NiFe, (001) film, about 8 Å thick ({311} on the underlying cubic axes), with Mn for the outermost Fe / GGA-PBEsol / density of states within about 0.2 eV of the Fermi level: 0.879 states/eV per atom / spin polarisation near the Fermi level: -42.05 % / largest spin moment on one atom: 3.577 μB
ZnHgTe₂(11-20) slab [R3m, rhombohedral], 11.3 Å thick film / PBEsol+D3(BJ) / ionization potential: 5.07 eV
monoclinic InGaO₃(1 0 0) slab [C2/m, monoclinic], 19.1 Å thick film / GGA-PBEsol / electron affinity: 4.99 eV
Pb₂SSe [C2/m, monoclinic] / GGA-PBE (remark: doubtful: it includes the strain energy of another functional's geometry) / formation energy: -0.53 eV/atom
Y2Sc3N5 [Immm], (010) surface, 4.7 Å film / GGA-PBEsol / mean distance to the nearest neighbour: 2.156 Å / distance between the film's outermost nuclei: 2.788 Å / shortest distance between two atoms: 2.093 Å
GeSi₅(0 1 0) slab [Imm2, orthorhombic], H-passivated thin film, t = 11.6 Å / GGA-PBE / ionization potential: 4.50 eV
LuGa3 [Pm-3m], (111) surface, 7.2 Å film / WC (remark: doubtful) / density of states within about 0.2 eV of the Fermi level: 0.519 states/eV per atom
MnPtS₄ [P2/m, monoclinic], 2D sheet, 1 layer thick / GGA-PBE / ionization potential: 6.07 eV